Compound; Case; Theory; Remark; Φ_bare [eV]
bare Ti(0001); ordered monolayer of the amine C8H19N (R-NH2 → RNH2*, R = octyl), 5.39 molecules per nm², 2 per cell; rev-vdW-DF2; "not checked against measurements; r2SCAN+rVV10's magnetism here may be an artefact"; 4.59
(111) face of bare iridium; ordered monolayer of the amine C10H6F17N (R-NH2 → RNH2*, R = 1H,1H,2H,2H-perfluorodecyl), 2.24 molecules/nm², 1 per cell; BEEF-vdW on rev-vdW-DF2 geometries; not checked against measurements; 5.72